{"formula": "amorphous InGaZnO₄ with a low mass density of 4.75 g cm⁻³", "case": "Ga atom (neighbours O at 1.83, 1.86, 1.89 and 1.91 Å; nearest metal In at 3.10 Å; 3.9 Å from the defect) at an O vacancy (charge +2; the missing O was bonded to 2 In and 1 Ga; nearest metals Ga at 2.0 Å, In at 2.4 Å, Zn at 2.8 Å, Ga at 2.8 Å and In at 2.8 Å)", "xc": "HSE06 ΔSCF on r2SCAN geometries", "remark": "not checked against measurements; a learned potential made the glass; includes a lasting rearrangement of the glass; without the cell's charged background, about 0.2 eV higher per unit of positive charge", "Ga 2p chemical shift in binding energy, referenced to the average of all Ga sites in the defect-free film [eV]": 0.22}